Calculated properties

Q: What does HSE06 (relaxed in HSE06) give for oxygen interstitial (O_i) in a-In-Ga-Zn-O with In:Ga:Zn = 1:1:4 (at a site where it rests at charge 0 as a peroxide ion, with O bonded to Zn at 2.09 Å, Zn at 2.48 Å, In at 2.58 Å, and O bonded to Zn at 2.07 Å, In at 2.20 Å, In at 2.23 Å) (remark: a learned potential made the glass; not checked against measurements, and a related check on crystals missed; one site in one model)?
A: The effective U parameter (correlation energy) is -0.19 eV.

Task: estimate the transition-state theory on r2SCAN+rVV10 result for (benzene)(1,3-cyclohexadiene)ruthenium adsorbed on a full inhibitor layer of (dimethylamino)trimethylsilane (bound by SiMe3(NMe2) + H* → SiC3H9* + C2H7N; 2.8 per nm²) on OH-terminated amorphous SiO2 (4.1 OH nm⁻²) (1.45 nm² periodic slab model) (remark: not checked against measurements; one patch of a glass that a learned potential made; the slab has a lower form; with estimated vibrations).
Answer: Arrhenius Ea for molecular desorption at 250 °C 0.52 eV, log10(A_des / s⁻¹) for molecular desorption at 250 °C 17.9, 150 °C rate constant for desorption as the intact molecule, as log10(k/s⁻¹) 11.6 and 250 °C rate constant for desorption as the intact molecule, as log10(k/s⁻¹) 12.9